Calculated properties

an isolated neutral I–Bi atom pair (for the lowest-energy unrestricted determinant found) was studied in scalar-relativistic r2SCAN, where its excess of α over β electrons at an interatomic distance of 1.6 Å equals 2, its excess of α over β electrons at an interatomic distance of 1.8 Å equals 2, its excess of α over β electrons at an interatomic distance of 2 Å equals 2, its excess of α over β electrons at an interatomic distance of 2.2 Å equals 2, its excess of α over β electrons at an interatomic distance of 2.4 Å equals 2 and its excess of α over β electrons at an interatomic distance of 2.6 Å equals 2.
Within r2SCAN+rVV10, a shorted capacitor of wurtzite Al0.67Sc0.33N (0001) between RuO2-ended SrRuO3(001) electrodes (8 cation planes thick, ordered alloy with zigzag chains of the rarer cation, cubic perovskite SrRuO3 strained to fit the film, single domain, at the interface that the polarization points away from) (remark: not checked against measurements; the electrode is strained by up to 6.2%; an electrode reconstructed; an interface reacted) is found to have an areal density of Sc(film)–O(electrode) contacts of 8.4 per nm², a shortest distance from a film scandium atom to an electrode oxygen atom of 2.07 Å, an avg. contact length, film Sc to electrode O of 2.17 Å, an areal density of Sc(film)–Ru(electrode) contacts of 7.2 per nm², a shortest distance from a film scandium atom to an electrode ruthenium atom of 2.70 Å and an avg. contact length, film Sc to electrode Ru of 3.07 Å.
Gd- and F-doped o-HfO$_2$ (Pca2₁), Gd on 3.12% of cation sites and F on 1.56% of anion sites (stress-free, single Hf$_{31}$GdO$_{63}$F special quasirandom structure, collective polarization reversal through the Pbcm intermediate with oxygen crossing the cation planes) was studied in r2SCAN+rVV10 (remark: this method missed its lab check; real films switch at far lower fields), where its intrinsic E$_c$ from the steepest slope of the path (forward) equals 17.2 MV/cm and its intrinsic coercive field from the maximum slope of the switching path, backward equals 17.2 MV/cm.
The Fe$_{\mathrm{i}}$ defect in 4H-CSi (polytype 4H, charge state 0, unpaired electrons: 2, defect conc. 1E20/cm³) was studied in r2SCAN + T-matrix and Boltzmann transport (remark: this method missed its lab check; leaves out scattering by the defect's spin or reorientation; rough, as an atom is too loosely held to be harmonic), where its lattice thermal conductivity perpendicular to the c axis at 300 K equals 153 W/(m K) and its lattice thermal conductivity along the c axis at 300 K equals 137 W/(m K).
Within r2SCAN, an In atom (neighbours O at 2.04, 2.05, 2.05 and 2.12 Å; nearest metal Ga at 3.28 Å; 2.5 Å from the defect) at an O vacancy (charge +1; the missing O was bonded to 3 In and 1 Ga; nearest metals In at 1.9 Å, In at 2.3 Å, In at 2.5 Å, Ga at 2.8 Å and In at 3.8 Å) in amorphous In-Ga-Zn oxide (In:Ga:Zn = 3:2:1) (remark: a learned potential made the glass; it may ionize in a larger cell; this form is never the stable one in HSE06) is found to have a s-channel spin population in the atom's projector augmented-wave sphere of 0.008 electrons, a p-projected spin density integrated over the atomic PAW sphere of 0.002 electrons and a d-projected spin population within the atomic PAW sphere of 0.003 electrons.
The Nb$_{\mathrm{Si}}$ defect in orthorhombic Si$_2$Ti in Fddd (rich conditions defined by equilibrium with the elemental solids or by vacancy formation energies falling to zero, other intermetallic or compound phases disregarded) was studied in r2SCAN (remark: not checked against measurements), where its heat of solution of bulk niobium at the Ti-rich limit equals 0.64 eV and its heat of solution of bulk niobium at the Si-rich limit equals 1.43 eV.
the gas-phase reaction Si(nPr)Cl3 + H2O → Si(nPr)Cl2(OH) + HCl was studied in CCSD(T)//PBE0-D3(BJ) (remark: not checked against measurements; the barrier from the reactants' complex may be much higher), where its enthalpy of activation at 298 K (one step, relative to separated reactants) equals 82.2 kJ/mol.
the reaction Mo(CH3NCH2)(N(CH3)2)* → Mo(N(CH3)2)* + CH3NCH2* on Si-terminated tetragonal MoSi2(112) was studied in rev-vdW-DF2 (remark: this method missed its lab check), where its energy barrier for the surface reaction from the adsorbed initial state equals 1.28 eV.
The reaction SiH2Cl2(g) → SiHCl2* + H* (dissociative adsorption) at the two atoms of one dimer (bare Si and bare Si) on clean silicon (001) 2×1 surface with one germanium atom in the nearest like top-layer site not bonded to the site (2.36 nm² simulation cell) was studied in rev-vdW-DF2//r2SCAN+rVV10 (remark: r2SCAN+rVV10 missed its lab check on barriers), where its transition-state energy relative to the adsorbed state equals 0.32 eV, its energy of the transition state above the separated reactants equals -0.17 eV, its reverse reaction barrier equals 2.00 eV and its maximum uphill energy along the reaction pathway, from any state to any later one equals 0.32 eV.
Within rev-vdW-DF2, the reaction Ru(PhEt)(chd)* + O* → Ru(chd)* + cyclo[C(CH2CH3)CH(O)CHCHCHCH]* on Ru(10-15) (PhEt: ethylbenzene, chd: 1,3-cyclohexadiene) (remark: this method puts whole depositions too far uphill; a bond is so stretched that an adsorbate may be little more than its pieces) is found to have a ΔE of reaction with adsorbates at infinite separation of 0.84 eV.
Within RPBE on r2SCAN+rVV10 geometries, a shorted SrRuO$_3$(001)/BaTiO$_3$(001)/SrRuO$_3$(001) MFM stack (tetragonal P4mm ferroelectric, SrO electrode termination) (17 cation planes thick, ending in TiO2, cubic perovskite SrRuO3 strained to fit the film, abrupt single-domain model, with Al in place of all the outermost cations at its top interface, polarized toward the top interface, reached by spontaneous reversal from the opposite polarity) (remark: not checked against measurements; sensitive to spin) is found to have an internal electric field along the film normal (positive along the polarization) of -0.2 MV/cm.
N on O's site in amorphous In-Zn oxide (In:Zn = 1:5) (at an O site originally bonded to Zn at 1.94 Å, Zn at 1.96 Å, Zn at 1.96 Å, Zn at 2.03 Å) was studied in HSE06 (remark: a learned potential made the glass; not checked against measurements, and a related check on crystals missed; a single hole may be bound too weakly; one site in one model), where its transition level ε(0/+) measured down from the CBM equals 0.78 eV, its transition level ε(−/0) measured down from the CBM equals 0.82 eV, its transition level ε(0/+) measured from the VBM equals 1.40 eV and its transition level ε(−/0) measured from the VBM equals 1.36 eV.
The ligand transfer F* + HCl → Cl* + HF, which hands Cl to a top Si atom (originally bonded to 3 O and 1 F) on amorphous SiO$_2$ with 4.1 F/nm² (in-plane supercell area: 1.45 nm2) was studied in transition-state theory on ωB97M-V//r2SCAN+rVV10 (remark: r2SCAN+rVV10 missed its lab check on barriers; one patch of a glass that a learned potential made), where its log10(rate/s⁻¹) per free site, from the gas at 1 Torr and 150 °C equals -17.8, its log10(rate/s⁻¹) per free site, from the gas at 1 Torr and 250 °C equals -13.9, its log10(rate/s⁻¹) per free site, from the gas at 1 Torr and 350 °C equals -11.2, its log10 of the unimolecular rate constant in s⁻¹ at 150 °C, adsorbed state to transition state equals -11.5, its log10 of the unimolecular rate constant in s⁻¹ at 250 °C, adsorbed state to transition state equals -7.1 and its log10 of the unimolecular rate constant in s⁻¹ at 350 °C, adsorbed state to transition state equals -4.0.
Within r2SCAN, F on O's site in amorphous InGaZnO4 (cooled at 3 K/ps) (charge +1, as a fluoride ion, with F bonded to Ga at 1.93 Å, Zn at 2.08 Å, In at 2.43 Å, In at 2.54 Å) (remark: a learned potential made the glass) is found to have an ω$_{max}$ of the defect (harmonic, host fixed) of 394 cm^-1 and a Bader partial charge on that fluorine of -0.81 e.
Within r2SCAN, an added Cu atom in a-CaMgSi$_2$O$_6$ (in the 0 charge state, mean over the most stable site of each cell) (remark: a learned potential made the glass) is found to have a Bader charge of Cu of 0.07 e and a net spin moment of 1 μB.
Within HSE06-D3(BJ)//r2SCAN+rVV10, the reaction O-H* + O-Zr(C5H5)(NMe2)2* → (O)2Zr(C5H5)(NMe2)* + HNMe2 (later ligand exchange; following O-H* + ZrCp(NMe2)3 → O-Zr(C5H5)(NMe2)2* + HNMe2; the grafted Zr is bonded to one O and two OH of the surface) on hydroxylated (0001) surface of α-Al$_2$O$_3$ with a bridging OH density of 15.3 nm⁻² (1.37 nm² simulation cell) (remark: r2SCAN+rVV10 missed its lab check on barriers; no saddle was found) is found to have an E$_a$,overall incl. desorption (largest energy increase from any state to a later one) of 0.49 eV.
Within transition-state theory on optB88-vdW//r2SCAN+rVV10, the reaction RuO4 → RuO4* (in which the surface's Si-N bond parts) at a full inhibitor layer of butyltrihydroxysilane (bound by Si(nBu)(OH)3 + NH2* → SiC4H11O3* + NH3; 3.4 per nm²) on a-Si$_3$N$_4$ with an areal density of 4.3 per nm² for NH$_2$ and 4.3 per nm² for NH (at a gas pressure of 10 Pa, in a 1.16 nm² simulation cell) (remark: not checked against measurements; a structure isn't fully relaxed; from a constrained structure, not a true saddle; its edge-sharing tetrahedra may be unusually reactive; its electronic state is in doubt; one patch of a glass that a learned potential made; the final products' energy is unknown; the slab has a lower form; with estimated vibrations) is found to have a log10 of the site-normalized net reaction rate in s⁻¹ at 150 °C, with competing channels neglected of -33.8, a log10 of the site-normalized net reaction rate in s⁻¹ at 250 °C, with competing channels neglected of -27.1 and a log10 of the site-normalized net reaction rate in s⁻¹ at 350 °C, with competing channels neglected of -22.5.
Within optB88-vdW//r2SCAN+rVV10, MoOF4 adsorbed on a full inhibitor layer of acetylacetone (enol) (bound by Hacac → C5H7O2* + ½ H2; 3.3 per nm²) on bare Mo(110) (1.54 nm² cell) (remark: not checked against measurements; the adsorbed precursor is ionized, so this holds only at about one per cell) is found to have an adsorption energy of the intact molecule, negative when bound of -1.27 eV.
Within LAK on r2SCAN geometries, an O atom (bonded to 2 In and 1 Ga; 3.04 Å from the defect) at an O vacancy (charge 0; the missing O was bonded to 2 In and 1 Zn; nearest metals In at 1.7 Å, In at 1.9 Å, Zn at 2.1 Å, In at 3.4 Å and In at 3.5 Å) in non-crystalline In–Ga–Zn oxide with [In]:[Ga]:[Zn] = 10:1:1 (remark: such values missed their lab check; a learned potential made the glass; it may ionize in a larger cell) is found to have a ¹⁷O quadrupolar coupling constant C_Q of 3.65 MHz.
Within PBEsol, a (001)-oriented anatase TiO$_2$/SiO$_2$ superlattice (1 cation layers alternating with 1, no applied stress, I$\bar{4}$m2 space group) (remark: not checked against measurements) is found to have a wavenumber of the lowest-lying optic mode at the Brillouin-zone centre (12-atom cell, no LO–TO splitting) of 139 cm^-1 and a frequency of the highest zone-center optical mode (12 atoms per cell, no LO/TO splitting) of 876 cm^-1.
Within r2SCAN, the (H$_{\mathrm{i}}$ + H$_{\mathrm{i}}$) complex in monoclinic HfO$_2$ (spin-polarized, total moment 0 μB at charge state 0 and 1 μB at charge state -1) (remark: one charge is never the lowest (negative U); one charge would lose its carrier to a band; such energies were too low in their lab check) is found to have a vertical excitation energy from the defect level to the CBM, initial charge state -1 of 1.35 eV.
Within r2SCAN+rVV10, Ir_3/ML-WSe$_2$ (ML = monolayer) (putative global minimum, unreacted with the surface) (remark: this method missed its lab check) is found to have a cluster binding energy per atom vs. separated adatoms on the surface (positive = bound) of 1.24 eV, an excess energy per atom relative to the bulk metal of 3.80 eV and an average energy per atom needed to remove all atoms of the cluster from the surface to vacuum as free atoms of 3.78 eV.
An In atom (with a share of the trapped electrons; neighbours O at 2.10, 2.13 and 2.27 Å; nearest metal In at 2.98 Å; 2.0 Å from the defect) at an O vacancy holding one H (charge -1; as H on metal; the missing O was bonded to 4 In; nearest metals In at 1.9 Å, In at 2.0 Å, In at 2.3 Å, In at 2.3 Å and Ga at 3.5 Å) in amorphous In-Ga-Zn oxide (In:Ga:Zn = 3:1:2) was studied in r2SCAN (remark: such values missed their lab check, which had only other elements; a learned potential made the glass; metals trap two of the electrons, and in HSE06 such forms are almost never as stable as charge +1; the sign means little, as η is near 1), where its QCC C_Q for In-115 equals -260 MHz and its asymmetry parameter η of the electric field gradient tensor equals 0.98.
Within r2SCAN+rVV10, wurtzite GaN with Mg on 12.5% of the cation sites and Zr on 12.5% of the cation sites (stress-free, one quasi-random Ga36Mg6Zr6N48 cell, lowest unconstrained path found for polarization reversal in 48 formula units) (remark: not checked against measurements) is found to have a ferroelectric switching energy barrier of 87.7 meV per formula unit.
PFO(ads) → PO(ads) + F(ads) on the Ir(111) surface was studied in rev-vdW-DF2 (remark: this method missed its lab check), where its energy barrier for the surface reaction from the adsorbed initial state equals 0.99 eV.
the gas-phase dissociative electron attachment e⁻ + Se(NHMe)2 → Se(NHMe) + NHMe⁻ was studied in PBE0-D3(BJ)//ωB97X-D3(BJ) (remark: not checked against measurements), where its thermochemical onset at 0 K equals 1.74 eV.
gaseous ReOCl2⁻ (singlet, anion of: dichlorooxorhenium) was studied in PBE0-D3(BJ)//ωB97X-D3(BJ), where its singlet–triplet electronic energy gap (E$_T$ − E$_S$) equals 0.15 eV.
Within r2SCAN, the P21/c monoclinic phase of HfO$_2$ with Ba dopants at 3.12% of cation sites and charge-neutralizing O vacancies at 1.56% of sites (in-plane cell vectors of the polar phase's (001) plane scaled by -2% biaxial strain, own orientation of lowest energy, one special quasi-random Hf$_{31}$BaO$_{63}$ cell) (remark: not checked against measurements) is found to have a shortest pseudocubic lattice parameter of 4.932 Å, an intermediate-length cell edge in the pseudocubic setting of 5.164 Å and a longest pseudocubic lattice constant of 5.367 Å.
Within ωB97M-V/SMD//B3LYP-D4 with no outer waters, [Cu(HO$_2$)$_3$(H$_2$O)]⁻(aq) (square planar, doublet, ligand bound by 3 O, protonated at O ×3; ligand, in any protonation state: peroxide) is found to have a Cu IAO atomic charge of 1.33 e, an average net charge per HO$_2$ ligand from IAO population analysis of -0.78 e, an IAO-derived charge of the aquo ligand of 0.03 e, a highest IAO charge on any H atom of 0.429 e and a Cu spin population of 0.65.
Within ωB97M-V/SMD//B3LYP-D4, the aqueous cleavage of the Ti-N bond of Ti(OH)3-NH2 (a cluster model of the oxidised surface of a nitride of Ti) by HO2⁻ (keeping its O-O bond) (extra explicit waters: 3, etchant: 1 M, path: new group binds to the metal first) (remark: this method missed its lab check; the metal has fewer neighbors than in many solids, so may react far more easily than its film; the metal may hold too few waters; ωB97M-V's barriers on metals are below measured ones) is found to have a gas-phase electronic term ΔE‡_gas of the Gibbs energy of activation at 25 °C of 91.6 kJ/mol, a continuum solvation component of the Gibbs free energy barrier at 25 °C of -47.5 kJ/mol, a ZPE part of the Gibbs barrier (25 °C) of -2.3 kJ/mol, a thermal contribution to the activation enthalpy (excluding zero-point energy) at 25 °C of -3.4 kJ/mol and an entropic contribution (−TΔS‡) to the Gibbs free energy of activation at 25 °C of 6.4 kJ/mol.
Within PBEsol, the (021) surface of NiSi2 (fluorite structure, unreconstructed, terrace ending in a whole Si-Ni-Si layer, vicinal to (111), third lowest-energy edge termination in PBEsol at midway chemical potentials, whose least coordinated atom is Si with 4 neighbours, stoichiometric) (remark: not checked against measurements) is found to have an E$_{vac}$ − E$_F$ of 4.88 eV.
Within LAK on r2SCAN geometries, an O atom (bonded to 1 In and 2 Ga; to 1 In, 2 Ga and 1 Zn without the defect; 3.00 Å from the defect) at interstitial H (charge +1; as a hydroxyl; nearest metals Zn at 2.3 Å, Zn at 2.6 Å, Zn at 2.6 Å, In at 2.7 Å and In at 2.8 Å) in non-crystalline In–Ga–Zn oxide with [In]:[Ga]:[Zn] = 1:1:2 (remark: such values missed their lab check; a learned potential made the glass) is found to have a ¹⁷O quadrupolar coupling constant C_Q of 3.70 MHz.